Crystal & Space group & Case & Method & Remark & Result \\
\hline
Al2 Ba1 Cu1 & R3̄m, rhombohedral & - & r²SCAN & - & colour CIELAB (L*) 71; colour CIELAB (a*) -2; colour CIELAB (b*) 4; colour CIELAB (C*) 4 \\
Fe2 Mn1 Y2 & Pmmn, orthorhombic & - & r²SCAN & - & states at the Fermi level per eV per atom of its element (Y 4d) 0.51; states at the Fermi level per eV per atom of its element (Mn 3d) 0.43; states at the Fermi level per eV per atom of its element (Fe 3d) 0.74 \\
Br10 La6 Ru1 & P1̄, triclinic & - & r2SCAN+rVV10 & - & distance to the next valence band 0.11 eV \\
Al3 Cu1 La2 Pt4 & P4̄m2, tetragonal & - & r²SCAN & - & interband ε2 (0.5 eV) 83; interband ε2 (0.75 eV) 49; interband ε2 (1 eV) 30; interband ε2 (1.25 eV) 24; interband ε2 (1.5 eV) 21; interband ε2 (2 eV) 14 \\
La1 P2 Pd7 & I4/mmm, tetragonal & - & r²SCAN & - & plasma frequency 3.75 eV; rms Fermi velocity 4.43 ×10⁵ m/s; resistivity times mean free path 17.2 ×10⁻¹⁶ Ω m²; lowest plasma frequency 3.08 eV; highest plasma frequency 4.04 eV; resistivity times mean free path along best axis 14.2 ×10⁻¹⁶ Ω m² \\
Ca3 N6 U1 Zr2 & C2/m, monoclinic & - & r²SCAN & - & net magnetic moment 0.08 μB/atom \\
Ag2 Al1 In1 Y4 & R3̄m, rhombohedral & - & r²SCAN & - & states at the Fermi level per eV per atom of its element (Y 4d) 0.97; states at the Fermi level per eV per atom of its element (Ag 4d) 0.072; states at the Fermi level per eV per atom of its element (In 5s) 0.005; states at the Fermi level per eV per atom of its element (In 5p) 0.15; states at the Fermi level per eV per atom of its element (Al 3p) 0.13 \\
Ga2 Zn1 Zr2 & Fdd2, orthorhombic & - & r²SCAN & metallic, and in good metals electrons carry most of the heat & bulk over shear modulus 1.55; longitudinal sound speed 5.59 km/s; transverse sound speed 3.29 km/s; mean sound speed 3.64 km/s; Debye temperature 415 K; minimum lattice thermal conductivity 0.99 W/(m K) \\
K3 Pu2 S6 U1 & C2/m, monoclinic & - & r2SCAN+rVV10 & - & nearest neighbours (U–S) 2.80 Å; nearest neighbours (Pu–S) 2.82 Å; nearest neighbours (K–S) 3.18 Å \\
YMgCo & C2/m & - & r²SCAN & - & states at the Fermi level per eV per atom of its element (Y 4d) 0.78; states at the Fermi level per eV per atom of its element (Co 3d) 0.45 \\
Eu3TaAs3O & Pnma & - & r2SCAN+rVV10 & - & net magnetic moment 2.62 μB/atom \\
H6 Na2 O6 Ru1 & P3̄, trigonal & 99Ru Mössbauer spectrum & r2SCAN+rVV10 & - & isomer shift against Ru metal (Ru) -0.25 mm/s; quadrupole coupling (Ru) -1.82 mm/s; field gradient Vzz (Ru) -23.5 ×10²¹ V/m²; field gradient's asymmetry (Ru) 0.02 \\
Cu1 In1 Mg2 & I4/mmm, tetragonal & - & r²SCAN & - & reflectance (450 nm) 78 %; reflectance (550 nm) 79 %; reflectance (633 nm) 78 %; reflectance (650 nm) 78 % \\
Ag4 Sn4 Sr3 & Immm, orthorhombic & - & r²SCAN & - & unscreened plasma energy of free electrons 4.44 eV; least unscreened plasma energy over polarisations 2.56 eV; lowest plasmon 11.46 eV; plasmonic quality −ε1/ε2 at 633 nm 0.42; sunlight absorbed by an opaque piece 40 %; daylight through a 10 nm film 42 % \\
Al5 Cr1 & R3̄c, rhombohedral & - & r²SCAN & - & mean interband ε2 from 800 to 2500 nm 48 \\
Li1 P1 Rb2 S4 & P1̄, triclinic & - & r2SCAN+rVV10 shifted to the HSE06 gap & - & refractive index at long wavelengths 1.96; electronic permittivity 3.83; refractive index at 589 nm 2.01; birefringence at long wavelengths 0.010; birefringence at 589 nm 0.011; Abbe number 24 \\